[HISS] an O vacancy near the interface of amorphous Al2O3 on amorphous InGa3Zn2O8, 1.6 Å into the amorphous InGa3Zn2O8 from interface 2, at a site bonded to 1 Ga + 2 Zn (remark: one site in one model; one charge is only metastable; the glass itself may hold the carrier; includes a wider rearrangement of the stack; a lower structure may be missing; the same calculation in HSE06 missed its lab check): ε(+2/0) − E_VBM, a-InGa₃Zn₂O₈ = 4.34 eV